First-principles data

GdCoPb2Si (space group #42) was studied in PBEsol+U, where its N(E) within ~0.4 eV of EF equals 0.403 states/eV per atom, its DOS spin polarization near EF equals 6.96 % and its maximum site-projected spin moment equals 6.925 Bohr magnetons.
Au incorporated on the Zn sublattice (Au_{Zn}) (site 3 of 5) in Ba2AgZn7 (space group #115) (1/28 substitution) was studied in DFT-HSE06 (remark: doubtful: it relaxed to a cell whose proportions differ from the given one's by over 8%), where its N(E) within ~0.4 eV of EF equals 0.482 states/eV per atom.
Hg incorporated on the Al sublattice (Hg_{Al}) in SrRhAl4Si2 (space group #123) (1/16 substitution) was studied in DFT-HSE06, where its N(E) within ~0.4 eV of EF equals 0.181 states/eV per atom.
Within HSE12, La3Pt3Ge (space group #2) is found to have a N(E) within ~0.4 eV of EF of 0.561 states/eV per atom.
Within vdW-DF3-opt1, a neutral interstitial H atom (H_{i}) in Sr2Rh3CuGa4 (space group #115) (30 atoms per supercell) is found to have a N(E) within ~0.4 eV of EF of 0.511 states/eV per atom.
Cu (space group #12) was studied in DFT-r2SCAN, where its N(E) within ~0.4 eV of EF equals 0.273 states/eV per atom.
Within r2SCAN+rVV10, a neutral Ge-on-Si antisite (next to 1 Ge and 3 Sn) in SnSiGe2 (space group P3m1) (32-atom cell) is found to have a N(E) within ~0.4 eV of EF of 0.083 states/eV per atom.
BaCaMg (space group #107) was studied in DFT-HSE06, where its N(E) within ~0.4 eV of EF equals 0.915 states/eV per atom.
Within HSE12, La2Cu3GaGe4 (space group P-4m2) is found to have a N(E) within ~0.4 eV of EF of 0.161 states/eV per atom.
Within GFN1-xTB (tight binding), a neutral S vacancy (site 1 of 7) in Nb2W2S7Te (space group P1) (24-atom cell) is found to have a N(E) within ~0.4 eV of EF of 0.528 states/eV per atom.
Lu5Sn3O (space group #69) was studied in HSE03, where its N(E) within ~0.4 eV of EF equals 0.499 states/eV per atom.
Within DFT-r2SCAN, neutral Nb on the Ta site (Nb_{Ta}) (site 1 of 2) in Ti4Ta3NbC8 (space group #2) (32 atoms per supercell) is found to have a N(E) within ~0.4 eV of EF of 0.290 states/eV per atom.
Ag4Zn3 (space group #139) was studied in HISS (remark: doubtful), where its N(E) within ~0.4 eV of EF equals 0.244 states/eV per atom.
Mn incorporated on the In sublattice (Mn_{In}) in Pd3In (space group #221) (1/8 substitution) was studied in DFT-r2SCAN, where its N(E) within ~0.4 eV of EF equals 0.722 states/eV per atom, its DOS spin polarization near EF equals 0.99 %, its M_tot per cell equals 4.474 Bohr magnetons and its maximum site-projected spin moment equals 4.303 Bohr magnetons.
O3-NaTiS2 (space group #166) was studied in AM05, where its N(E) within ~0.4 eV of EF equals 0.604 states/eV per atom.
Within DFT-PBEsol, VNbO4 (space group #51) is found to have a N(E) within ~0.4 eV of EF of 0.335 states/eV per atom, a DOS spin polarization near EF of 64.76 %, a GH of 27.01 GPa, a Hill-averaged Young's modulus of 75.18 GPa, a maximum site-projected spin moment of 1.244 Bohr magnetons and a polycrystalline Poisson's ratio ν (Hill average) of 0.391.
Within DFT-r2SCAN, IrO3 (space group R-3c) is found to have a N(E) within ~0.4 eV of EF of 0.523 states/eV per atom.
Within r2SCAN-L, Mg4IrCu (space group #97) is found to have a N(E) within ~0.4 eV of EF of 0.291 states/eV per atom.
Within WC, RhRu6 (space group #12) is found to have a N(E) within ~0.4 eV of EF of 1.075 states/eV per atom.
Ag incorporated on the Pd sublattice (Ag_{Pd}) in L12 TiPd3 (space group #221) (1/24 substitution) was studied in DFT (LDA) (remark: doubtful), where its N(E) within ~0.4 eV of EF equals 1.126 states/eV per atom.
Within DFT-r2SCAN, Fe incorporated on the Al sublattice (Fe_{Al}) in Sc2Cu4Ga3Al (space group #115) (1/4 substitution) is found to have a N(E) within ~0.4 eV of EF of 0.529 states/eV per atom, a DOS spin polarization near EF of -2.85 %, a M_tot per cell of 2.612 Bohr magnetons and a maximum site-projected spin moment of 2.991 Bohr magnetons.
A neutral Al vacancy (next to 5 Ag and 7 Al) in Ag3Al5 (space group P2/m) (32-atom cell) was studied in DFT-HSE06, where its N(E) within ~0.4 eV of EF equals 0.285 states/eV per atom.
Within DFT-r2SCAN, O substituting for N in LaNiSiN (space group P4/nmm) (1 in 8) is found to have a N(E) within ~0.4 eV of EF of 0.438 states/eV per atom.
Sc8C3O (space group #166) was studied in DFT-HSE06, where its N(E) within ~0.4 eV of EF equals 0.428 states/eV per atom.